According to HSE06, Si hopping along Si⁰-Si²⁺-O at a Si(001)/SiO2 interface, model A (entry 38: Si-Si 2.34 Å, Si-O-Si 143°) has a formation energy with the atom's chemical potential taken in crystalline Si of 4.20 eV, an E_final − E_initial for the jump of 1.07 eV and a migration barrier of 1.24 eV.
At the HSE06 level, the arsenic hop from Si(III) to Si(IV) across oxygen bridge 24 (Si–O–Si angle 152°) at a rough interface between (001) silicon and SiO2 shows a formation energy with the atom's chemical potential taken in crystalline Si of 4.57 eV.